1. low-cristobalite SiO2(101) carrying 4.9 single (Q³) SiOH groups per 100 Å², reaction O-SnMe3* + H2O → O-SnMe2(OH)* + CH4 (co-reactant's ligand exchange; following O-H* + SnMe4 → O-SnMe3* + CH4; the grafted Sn is bonded to one O of the surface), 1.63 nm² cell: RPBE//r²SCAN+rVV10 (remark: not checked against measurements) adsorption energy before reaction (negative if bound) -0.29 eV, reaction energy (from the separated reactants to the separated products) -0.86 eV, reaction energy (from the separated reactants to the adsorbed products, before desorption) -0.80 eV, desorption energy of the gaseous product -0.06 eV